a-InGaZnO4 terminated by OH at an areal density of 6.9 nm⁻², band of the antisymmetric W-F stretch of F bonded to W (one mode per cell) at the reacting site after the step O-H* + WF6 → O-WF5* + HF, 1.2 nm² cell by r2SCAN+rVV10 (remark: such values missed their lab check in r2SCAN+rVV10; one small patch, and a learned potential made the glass; the product may have lower forms) => vibrational frequency in the harmonic approximation 594 cm⁻¹, harmonic vibrational frequency upon H-to-D isotopic substitution 588 cm⁻¹
hydroxylated (101) face of α-cristobalite SiO2 with 4.9 OH nm⁻² present as single silanols, band of the N-N stretch of NH bonded to Hf and N (mixed with the symmetric N-C stretch of CH3 bonded to N; rock of CH3 bonded to N; one mode per cell) at the reacting site after the step O-HfCl3* + Me2NNH2 → O-HfCl2(NHNMe2)* + HCl (earlier: HfCl4 binds at O-H and loses Cl as HCl), 1.6 nm² cell by GGA-PBEsol (remark: such values missed their lab check in r2SCAN+rVV10; the product may have lower forms) => vibrational frequency in the harmonic approximation 1019 cm⁻¹
β-Si3N4(0001) with 6.0 NH2 and 6.0 NH per nm², band of the symmetric Si-N stretch of N bonded to Hf and two Si (one mode per cell) at the reacting site before the step N-H* + N-Hf(NH2)3* → (N)2Hf(NH2)2* + NH3 (earlier: HfCl4 binds at N-H and loses Cl as HCl, then NH3 replaces the grafted group's Cl with NH2, releasing HCl (three times)), 1.5 nm² cell by r2SCAN+rVV10 (remark: such values missed their lab check in r2SCAN+rVV10) => vibrational frequency in the harmonic approximation 830 cm⁻¹
zincblende GaAs (space group F-43m), Cu replacing Ga complexed with B replacing Ga, charge -1, Cs symmetry, local vibrational mode: the 2nd highest of 3 by HSE06 at r2SCAN's lattice => harmonic mode frequency ω (64-site supercell, Brillouin zone sampled at one point) 511 cm⁻¹